- TlAgI2 in I4/mcm: HSE06 hybrid DFT calculated smallest valence-to-conduction band separation at the same k-point 2.02 eV
- KFeZnP2 in Cccm: r2SCAN meta-GGA calculated smallest valence-to-conduction band separation at the same k-point 0.94 eV